Calculated properties

Zr [P63/mmc], Pd migration by the interstitial mechanism by r2SCAN -> m_Pd, lowest-energy state 0 Bohr magnetons, defect relaxation volume in the ground state 17.2 Å3, nearest palladium-zirconium separation in the lowest-energy state 2.52 Å